{"compound": "rock-salt PbSe", "system": "silver substitutional on lead", "method": "HSE06", "dNN(Ag–Se) at q = -1 [Å]": 2.85, "magnitude of the Ag displacement from its lattice site for defect charge -1 [Å]": 0.27}